DFT-r2SCAN predicts that CsAg2F7 (cesium silver fluoride) (C2/c) has a F2 release energy of 1.45 eV per molecule and a first-step weight loss due to F2 release of 2.0 %. DFT-r2SCAN predicts that Rb2PdF6 (rubidium palladium fluoride) (P63mc) has a F2 release energy of 4.43 eV per molecule and a first-step weight loss due to F2 release of 9.7 %. r2SCAN+U gives NaVF6 (sodium vanadium fluoride) (R-3) a F2 release energy of 3.91 eV per molecule and a first-step weight loss due to F2 release of 10.1 %.